| crystal | space group | theory | result |
|---|---|---|---|
| TiWCr$_{4}$ | F$\bar{4}$3m, no. 216 | r²SCAN | plasma frequency 4.08 eV; rms Fermi velocity 3.01 ×10⁵ m/s; resistivity times mean free path 9.68 ×10⁻¹⁶ Ω m² |
| BaMo$_{6}$O$_{10}$ | Pnma, no. 62 | HSE | sizes of the largest moments within atomic spheres (Mo) 1.11 μB |
| orthorhombic Ir4CuB3 | #47 | r²SCAN | interband ε2 (3 eV) 17; interband ε2 (5 eV) 10 |
| Ba$_{8}$PtIn$_{2}$ | C2/m, no. 12 | r²SCAN | net moment 0.1 μB per atom |
| NaBaScSi$_{2}$O$_{7}$ | P2$_{1}$/m, no. 11 | r²SCAN | field gradient Vzz (Na) -1.13 ×10²¹ V/m²; field gradient's asymmetry (Na) 0.23; quadrupole coupling size (Na) 2.84 MHz; highest NQR line (Na) 1.43 MHz; field gradient Vzz (Ba) 5.73 ×10²¹ V/m²; field gradient's asymmetry (Ba) 0.87 |
| HfZrSi | Ima2 | r²SCAN | colour CIELAB (L*) 75; colour CIELAB (a*) 2; colour CIELAB (b*) 1; colour CIELAB (C*) 2 |
| Sr$_{3}$Zn$_{4}$Sn$_{4}$ | Immm, no. 71 | r²SCAN | interband ε2 (3 eV) 15; interband ε2 (5 eV) 5.8 |
| YNi$_{3}$Sn$_{2}$ | P$\bar{6}$2m, no. 189 | r²SCAN | shear modulus 40.0 GPa; Young's modulus 108 GPa; Poisson ratio 0.35; density 8.06 g/cm³; hydrostatic bulk modulus 117 GPa; universal anisotropy index 0.20 |